First-principles data

Formula & Symmetry & Case & Theory & Remark & Result \\
\hline
ordered AlAs0.75Sb0.25 & Pmm2, orthorhombic & neutral Sb self-interstitial (Sb_i), 32-atom simulation cell & r2SCAN & - & net spin moment of the cell 1 μB; largest spin moment on one atom 0.223 μB \\
ordered Ga0.5Al0.5Sb & Cm, monoclinic & - & PBEsol & - & volume 22.8 Å³ per atom \\
ordered In0.5Ga0.5Se & - & two-dimensional (2D) nanosheet & HSE06 & - & ionization potential 6.42 eV \\
PbSn3Se4 & Pm-3m, cubic & - & r2SCAN & - & volume 27.8 Å³ per atom \\
PbMgO3(11-20) & R3c, rhombohedral & 8.1 Å slab & PBEsol & - & surface energy 1.19 J/m² \\
NbYO4(100) & P2_1, monoclinic & 15.3 Å slab & MACE-MPA-0 (machine-learned potential) & - & surface energy 0.85 J/m² \\
MoW2V2C3N2 & Cm, monoclinic & - & PBEsol & - & density of states within about 0.4 eV of the Fermi level 0.196 states/eV per atom \\
ordered Sc0.5Al0.5N & C2/m, monoclinic & - & LDA & - & volume 9.6 Å³ per atom \\
Au & - & (111)-oriented film, approx. thickness 9 Å, Mo instead of the outermost Au & PBEsol & - & largest spin moment on one atom 0.000 μB \\
ordered Hf0.5Ti0.5CuGe(100) & I4mm, tetragonal & 7.4 Å slab & PBEsol & - & mean distance to the nearest neighbour 2.540 Å; distance between the film's outermost nuclei 6.038 Å; shortest distance between two atoms 2.486 Å \\
LuRbO2 & R-3m, rhombohedral & neutral H interstitial (H_i), 28-atom simulation cell & PBE & - & theoretical widest gap near the Fermi level 2.894 eV; theoretical gap between filled and empty levels 0.000 eV \\
KSbS2(001) & C2/c, monoclinic & 8.8 Å slab & PBEsol & - & ionization potential 4.58 eV \\
ZrSeTe & - & sheet, under -2% of biaxial strain in its plane & PBE & - & density of states within about 0.4 eV of the Fermi level 0.273 states/eV per atom \\
Cu3SbSe4 & I-42m, tetragonal & W atom occupying a Sb lattice site (WSb), 1 of 4 replaced & PBEsol & - & density of states within about 0.4 eV of the Fermi level 0.343 states/eV per atom \\
ordered Cs0.6Rb0.4Br0.4I0.6 & I4/mmm, tetragonal & neutral Br-on-I antisite (BrI) (next to 2 Cs and 4 Rb), vs. pure elements, 30 atoms/cell & MACE-MPA-0 (machine-learned potential) & - & defect formation energy -0.45 eV \\
TiHf2S6 & C2/m, monoclinic & two-dimensional (2D) nanosheet, 1L & PBE & - & theoretical band gap 0.67 eV \\
CaBi2O4 & Imma & Si substituting for Bi (4-fold site), 1 in 8 & r2SCAN & - & lattice constant a 6.606 Å; lattice constant b 7.110 Å; lattice constant c 9.653 Å; mean distance from the doped site to its 4 nearest neighbours 1.677 Å; change in volume per atom -5.025 % \\
Ta2LuYO8 & P2, monoclinic & neutral Lu self-interstitial (Lu_i), 24-atom simulation cell & optB88-vdW & - & net spin moment of the cell 0.997 μB; largest spin moment on one atom 0.306 μB \\
AlVLi2O4(100) & Pmmn, orthorhombic & 10.1 Å slab & PBEsol & - & ionization potential 2.49 eV \\
ordered LiZnAs0.5P0.5 & P-4m2, tetragonal & - & BLYP & - & shear modulus (Hill average) 39.53 GPa; Young's modulus (Hill average) 93.93 GPa; energy of mixing from LiZnAs and LiZnP in the F-43m structure 5.228 meV/atom; Poisson's ratio (Hill average) 0.188; longitudinal speed of sound in a polycrystal 5.133 km/s; transverse speed of sound in a polycrystal 3.181 km/s \\
Ta2O5 & Cmmm, orthorhombic & P atom occupying an O lattice site (PO) (site 1 of 3), P doping level: 10% & vdW-DF-cx & doubtful & net spin moment of the cell 0.000 μB; largest spin moment on one atom 0.000 μB \\
Ga2NbSc & - & (110)-oriented film, approx. thickness 8 Å, Ti instead of the outermost Nb & optB88-vdW & - & work function 3.87 eV \\
GaAs & - & neutral As self-interstitial (As_i), 32-atom simulation cell & LDA & doubtful: the moment doesn't fit the electron count, so bands are partly filled on this k-mesh & net spin moment of the cell 0.799 μB; largest spin moment on one atom 0.239 μB \\
ordered SnPtS1.5Se2.5 & Pm, monoclinic & two-dimensional (2D) nanosheet, 2-layer & HSE06@PBE & - & theoretical smallest direct gap 1.758 eV \\